Simulation summary

r²SCAN gives CaAu5Ge2 (Immm) a reflectance at 450 nm of 48 %, a reflectance at 550 nm of 60 %, a reflectance at 633 nm of 62 % and a reflectance at 650 nm of 61 %.